First-principles data

[PET-MAD-S 1.6 (machine-learned potential)] tetragonal LiCuInAlTe4 in I-4, No. 82, +2% uniaxial strain along [110]: volume = 30.2 Å³/atom